First-principles data

rev-vdW-DF2 gives the band of the rock of NH2 bonded to Si (the higher in wavenumber of 2 such; one mode per cell) at the reacting site before the step N-H* + SiMe3(NMe2) → N-SiMe3* + HNMe2 on amorphous Si3N4 with 4.3 NH2 and 4.3 NH per nm² (1.2 nm² cell) (remark: not checked against measurements; one small patch, and a learned potential made the glass) an infrared intensity (per cell, field normal to the surface) of 4.5 km/mol.
rev-vdW-DF2 predicts that the band of the O-H stretch of hydrogen-bonded OH bonded to Si (the lower in wavenumber of 2 such; one mode per cell) at the reacting site after the step (O)2Hf(NEtMe)2* + H2O → (O)2Hf(NEtMe)(OH)* + HNEtMe (earlier: Hf(NEtMe)4 binds at O-H and loses NEtMe as HNEtMe, then the grafted group loses NEtMe as HNEtMe to another O-H) on amorphous SiO2 with 4.1 OH/nm² (1.5 nm² cell) (remark: not checked against measurements; one small patch, and a learned potential made the glass; the product may have lower forms) has an infrared intensity (per cell, field normal to the surface) of 0.1 km/mol.
PBEsol predicts that the band of the in-plane vibration of H bonded to three Rh (the higher in wavenumber of 2 such; one mode per cell) at the reacting site before the step Br* + H* → HBr (earlier: HBr dissociates at a bond to H) on clean Rh(111) (1.0 nm² cell) (remark: not checked against measurements) has an infrared intensity (per cell, field normal to the surface) of 0.0 km/mol.
PBEsol gives the band of the O-H stretch of hydrogen-bonded OH bonded to Ga and In (one mode per cell) at the reacting site before the step O-H* + HfCl4 → O-HfCl3* + HCl on amorphous InGaZnO4 with 6.9 OH/nm² (1.2 nm² cell) (remark: not checked against measurements; one small patch, and a learned potential made the glass; rough, from few k-points) an infrared intensity (per cell, summed over both in-plane directions) of 2200 km/mol.
r2SCAN+rVV10 gives the band of the C-C stretch of CH3 bonded to C (2 modes per cell) at the reacting site after the step ZnEt2 → ZnEt* + Et* on clean Ru(0001) (1.0 nm² cell) (remark: not checked against measurements; the product may have lower forms) an infrared intensity (per cell, field normal to the surface) of 2.0 km/mol.
PBEsol gives the band of the O-H stretch of OH bonded to Hf (one mode per cell) at the reacting site before the step O-H* + MoF6 → O-MoF5* + HF on hydroxylated m-HfO2(-111) with 2.3 terminal and 2.3 bridging OH groups per nm² (1.3 nm² cell) (remark: not checked against measurements; other bonds also changed, which the equation doesn't show) an infrared intensity (per cell, field normal to the surface) of 11 km/mol.
rev-vdW-DF2 predicts that the band of the C-O stretch of O bonded to C and two W (the lower in wavenumber of 2 such; one mode per cell) at the reacting site after the step Mo(CO)6 → Mo(CO)5* + CO* on bare W(110) (1.1 nm² cell) (remark: not checked against measurements; the product may have lower forms) has an infrared intensity (per cell, field normal to the surface) of 0.6 km/mol.
PBEsol predicts that the band of the symmetric Si-C stretch of CH3 bonded to Si (one mode per cell) at the reacting site after the step SiMe3Cl → SiMe3* + Cl* on bare (100) facet of TiN (1.2 nm² cell) (remark: not checked against measurements; the product may have lower forms) has an infrared intensity (per cell, field normal to the surface) of 0.0 km/mol.
rev-vdW-DF2 predicts that the band of the Al-Mo stretch of Mo bonded to four Al and four Cl (mixed with the motion of the slab's own bonds; Al-Cl stretch of Cl bonded to Al and Mo; one mode per cell) at the reacting site after the step MoCl5 → MoCl4* + Cl* on bare Al(111) (1.1 nm² cell) (remark: not checked against measurements; the product may have lower forms) has an infrared intensity (per cell, field normal to the surface) of 0.3 km/mol.
rev-vdW-DF2 gives the band of the symmetric C-H stretch of CH3 bonded to N (6 modes per cell) at the reacting site after the step S-H* + Hf(NMe2)4 → S-Hf(NMe2)3* + HNMe2 on fully passivated Ge(100)-2×1 with one SH on each dimer atom along one side of the row and one H on each along the other (1.3 nm² cell) (remark: not checked against measurements; the product may have lower forms) an infrared intensity (per cell, field normal to the surface) of 75 km/mol.
PBEsol predicts that the band of the wag of SiH2 bonded to Cl and Si (one mode per cell) at the reacting site after the step SiH2Cl2(g) → SiH2Cl* + Cl* (at two neighbouring top atoms (bare Si and bare Si)) on H-terminated Si(111) (apart from the reaction site) (1.2 nm² cell) (remark: not checked against measurements; the product may have lower forms; rough, from few k-points) has an infrared intensity (per cell, summed over both in-plane directions) of 18 km/mol.
PBEsol gives the band of the skeletal bend at Si bonded to three C and O (mixed with the antisymmetric Ga-O stretch of O bonded to two Ga and Si; skeletal bend at N bonded to two C and two Ga; one mode per cell) at the reacting site after the step SiMe3(NMe2) → SiMe3* + NMe2* on bare (010)-oriented β-Ga2O3 surface (1.4 nm² cell) (remark: not checked against measurements; the product may have lower forms) an infrared intensity (per cell, field normal to the surface) of 0.0 km/mol.
PBEsol predicts that the band of the O-H stretch of OH bonded to Si (one mode per cell) at the reacting site after the step O-H* + Hf(NMe2)4 → O-Hf(NMe2)3* + HNMe2 on Si0.5Ge0.5(100), dimers OH-terminated on Si and H-terminated on Ge, alternating sides along the row (1.2 nm² cell) (remark: not checked against measurements; one random arrangement of the alloy; the product may have lower forms; rough, from few k-points) has an infrared intensity (per cell, summed over both in-plane directions) of 520 km/mol.
rev-vdW-DF2 gives the band of the antisymmetric Si-C stretch of CH3 bonded to Si (mixed with the rock of CH3 bonded to Si; one mode per cell) at the reacting site after the step SiMe3(NMe2) → SiMe3* + NMe2* on clean Ag(111) (1.2 nm² cell) (remark: not checked against measurements; the product may have lower forms) an infrared intensity (per cell, field normal to the surface) of 0.0 km/mol.
PBEsol gives the band of the rock of CH3 bonded to N (mixed with the antisymmetric N-C stretch of CH3 bonded to N; the 3rd highest in wavenumber of 3 such; 6 modes per cell) at the reacting site after the step O-H* + Hf(NMe2)4 → O-Hf(NMe2)3* + HNMe2 on saturated AlN(10-10) with one Al–OH bond per topmost Al and one N–H bond per topmost N (0.9 nm² cell) (remark: not checked against measurements; the product may have lower forms) an infrared intensity (per cell, field normal to the surface) of 16 km/mol.
rev-vdW-DF2 predicts that the band of the Mo-O stretch of O bonded to two Al and Mo (mixed with the skeletal bend at Al bonded to six O; one mode per cell) at the reacting site after the step MoF6 → MoF5* + F* on pristine α-Al2O3(0001) (1.4 nm² cell) (remark: not checked against measurements; the product may have lower forms) has an infrared intensity (per cell, field normal to the surface) of 17 km/mol.